Al on Si's site next to interstitial O in diamond cubic Si (Fd-3m) (charge 0, spin 1/2, about Cs symmetry, nucleus: Si with 3 Si at 2.32 to 2.35 Å and 1 Al at 2.39 Å, 4.17 Å from the atom with the most spin, mean of 2 alike) was studied in HSE06 (remark: this charge is never the stable one; probably depends on the cell's size; sensitive to the k-mesh; the isotropic part lacks core polarization), where its isotropic hyperfine interaction with the ²⁹Si nucleus equals -7.25 MHz and its A_dip(²⁹Si) (A∥ = A_iso + 2A_dip) equals -4.65 MHz.